Simulation summary

formula, space group, system, method, remark, result
BaNbP₂, R3̄m, -, PET-OMat-S (machine-learned potential), -, lowest optical phonon at the zone centre (negative if imaginary) 77.68 cm⁻¹
rambergite (MnS), -, at 2 GPa, BLYP, not the ground state, calculated band gap 0.0 eV